First-principles data

Formula & Space group & Case & Functional & Remark & E_f [eV per atom] \\
\hline
Fe2Ni3Cu & #123 & - & N12 & doubtful: it includes the strain energy of another functional's geometry & -0.01 \\
CaTlSbCl6 & P312 & - & mBEEF & doubtful: it includes the strain energy of another functional's geometry & -1.63 \\
Sc6Te2Se & #12 & - & HSE & doubtful: it includes the strain energy of another functional's geometry & -1.01 \\
MnCo2Se6 & #12 & - & MS-B86bl & doubtful: it includes the strain energy of another functional's geometry & -0.33 \\
Sn3Ge4Se2Te5 & #8 & - & GGA-PBEsol & - & -0.21 \\
UPTe & #139 & - & HSE & doubtful: it includes the strain energy of another functional's geometry & -1.06 \\
ZnAs2F12 & #2 & atomically thin sheet, 1L & PET-MAD-S 1.6+D3(BJ) (machine-learned potential) & - & -2.34 \\
Ti3Rh4Au & #166 & - & r²SCAN & - & -0.76 \\
RhPoBr & #12 & atomically thin sheet, 1L & r2SCAN+D3(BJ) & - & -0.42 \\
Ca2NF (calcium nitride fluoride) & #227 & - & HSE & - & -2.06 \\
SrAgGe3 & I4mm & - & GGA-PBEsol & - & -0.34 \\
NbMo2 & #164 & - & OFR2 & doubtful: it includes the strain energy of another functional's geometry & -0.10 \\
CoCu2 & #225 & - & GGA-PBEsol & - & 0.74 \\
Al4GaN3As2 & #1 & - & DFT-LDA & doubtful: it includes the strain energy of another functional's geometry & -0.84 \\
Sr2MgBi2 & #36 & - & r2SCAN+SOC & doubtful: it includes the strain energy of another functional's geometry & -0.94 \\
Zr3Nb2N5 & #12 & - & HSE & doubtful: it includes the strain energy of another functional's geometry & -1.54 \\